Simulation summary

We ran r2SCAN on PdAu2 [Immm] and found that its density is 16.69 g/cm³, its energy above competing phases is 4 meV/atom, its cohesive energy is 3.75 eV/atom and its states at Fermi level is 0.30 per eV per atom.
We ran r2SCAN on tetragonal ThScAl [P4mm] and found that its density is 7.09 g/cm³, its energy above competing phases is 42 meV/atom, its cohesive energy is 4.80 eV/atom and its states at Fermi level is 0.77 per eV per atom.
We ran r2SCAN+rVV10 on orthorhombic AgTaMo2S6 [Cmc21] and found that its density is 5.74 g/cm³, its energy above competing phases is 15 meV/atom and its cohesive energy is 5.14 eV/atom.
When cubic LiRhZnSi [F-43m] is calculated with r2SCAN, the density is 6.63 g/cm³, the cohesive energy is 3.78 eV/atom and the states at Fermi level is 0.352 per eV per atom.
When cubic NaB6 [Pm-3m] is calculated with r2SCAN, the density is 2.04 g/cm³, the energy above competing phases is 36 meV/atom and the states at Fermi level is 0.15 per eV per atom. Experiment gives NaB6 (phase not stated) a density of 2.12 g/cm³ (300 K, pycnometric).
We ran r2SCAN on trigonal HgHf2S4 [P-3m1] and found that its density is 6.43 g/cm³, its energy above competing phases is 20 meV/atom and its cohesive energy is 5.10 eV/atom.
When rhombohedral Ga3RhO6 [R-3] is calculated with r2SCAN, the density is 6.84 g/cm³, the energy above competing phases is 46 meV/atom and the cohesive energy is 4.85 eV/atom.
We ran r2SCAN on tetragonal Er8Os5Cu3 [P4/mmm] and found that its density is 13.37 g/cm³, its energy above competing phases is 33 meV/atom and its states at Fermi level is 0.37 per eV per atom.
We ran r2SCAN on rhombohedral LaAlF6 [R-3m] and found that its density is 5.04 g/cm³ and its cohesive energy is 5.75 eV/atom.
We ran r2SCAN on monoclinic MgBe2(PO4)2 [P21/c] and found that its density is 2.91 g/cm³ and its cohesive energy is 5.75 eV/atom.
When SrTiN2 [P4/nmm] is calculated with r2SCAN+rVV10, the density is 4.72 g/cm³ and the cohesive energy is 5.79 eV/atom.
When orthorhombic TiTc2Si6 [Fmmm] is calculated with r2SCAN, the density is 5.82 g/cm³, the energy above competing phases is 51 meV/atom, the cohesive energy is 5.50 eV/atom and the states at Fermi level is 0.15 per eV per atom.
We ran vdW-DF-cx on rhombohedral MgHg2 [R3m] and found that its density is 10.68 g/cm³, its energy above competing phases is 51 meV/atom and its states at Fermi level is 0.34 per eV per atom.
When CsLu9In8Se18 [C2/m] is calculated with r2SCAN, the density is 6.68 g/cm³, the energy above competing phases is 50 meV/atom and the cohesive energy is 4.39 eV/atom.
We ran r2SCAN on orthorhombic V6Rh27Cd17Zn12Ge [Fmm2] and found that its density is 10.08 g/cm³, its energy above competing phases is 49 meV/atom, its cohesive energy is 3.76 eV/atom and its states at Fermi level is 0.40 per eV per atom.
When cubic Ta4C3N [Pm-3m] is calculated with r2SCAN, the density is 14.63 g/cm³, the energy above competing phases is 81 meV/atom, the cohesive energy is 8.17 eV/atom and the states at Fermi level is 0.33 per eV per atom.
We ran r2SCAN on orthorhombic CsHf2B6 [Pbcm] and found that its density is 6.06 g/cm³, its cohesive energy is 6.17 eV/atom and its states at Fermi level is 0.208 per eV per atom.
We ran r2SCAN on hexagonal Sc4InN3 [P63/mmc] and found that its density is 4.93 g/cm³, its energy above competing phases is -1 meV/atom, its cohesive energy is 5.89 eV/atom and its states at Fermi level is 0.24 per eV per atom.
We ran r2SCAN+rVV10 on monoclinic CuCo4Pd2Te12 [C2/m] and found that its density is 8.00 g/cm³, its energy above competing phases is 19 meV/atom, its cohesive energy is 3.54 eV/atom and its states at Fermi level is 0.34 per eV per atom.
When Mg3GeTe [Pmm2] is calculated with r2SCAN+rVV10, the density is 3.43 g/cm³ and the cohesive energy is 2.97 eV/atom.
We ran r2SCAN on rhombohedral LuZn8Co15S32 [R3m] and found that its density is 4.81 g/cm³, its energy above competing phases is 69 meV/atom and its cohesive energy is 3.90 eV/atom.
We ran r2SCAN on MgTaN2 [P63/mmc] and found that its density is 9.37 g/cm³, its energy above competing phases is 68 meV/atom, its cohesive energy is 6.11 eV/atom and its states at Fermi level is 0.22 per eV per atom.
We ran r2SCAN on rhombohedral CoAlO3 [R3c] and found that its density is 5.24 g/cm³, its energy above competing phases is 12 meV/atom and its cohesive energy is 5.67 eV/atom.
We ran rev-vdW-DF2 on chalcostibite CuSbS2 and found that its density is 4.99 g/cm³ and its energy above competing phases is 78 meV/atom. Experimentally, it has a density of 5.01 g/cm³ (chalcostibite, calculated from X-ray cell).
When triclinic Ag2Sn5Te7 [P-1] is calculated with r2SCAN, the density is 6.83 g/cm³ and the states at Fermi level is 0.486 per eV per atom.
When trigonal HgSn2Ge12As2 [P-3m1] is calculated with r2SCAN+rVV10, the density is 5.95 g/cm³, the energy above competing phases is 33 meV/atom, the cohesive energy is 3.67 eV/atom and the states at Fermi level is 0.10 per eV per atom.
When orthorhombic CsCa3Nb4O13 [Pmc21] is calculated with r2SCAN, the density is 4.72 g/cm³, the energy above competing phases is 0 meV/atom, the cohesive energy is 6.39 eV/atom and the states at Fermi level is 0.09 per eV per atom.
We ran r2SCAN on orthorhombic Ru2Ir3B3 [Amm2] and found that its density is 14.35 g/cm³, its energy above competing phases is 91 meV/atom, its cohesive energy is 6.72 eV/atom and its states at Fermi level is 0.52 per eV per atom.
We ran r2SCAN+U+rVV10 on triclinic Bi6Cu5O12 [P-1] and found that its density is 8.27 g/cm³ and its energy above competing phases is 53 meV/atom.
When monoclinic Mg8WO4(SO4)7 [Cm] is calculated with r2SCAN0, the density is 3.46 g/cm³ and the energy above competing phases is 17 meV/atom.
We ran PBEsol on tetragonal TaIr5Zn2 [I4/mmm] and found that its density is 18.77 g/cm³, its energy above competing phases is 19 meV/atom and its states at Fermi level is 0.40 per eV per atom.
We ran r2SCAN+rVV10 on triclinic Ge4V4Re2O25 [P-1] and found that its density is 3.95 g/cm³, its energy above competing phases is 87 meV/atom and its cohesive energy is 5.51 eV/atom.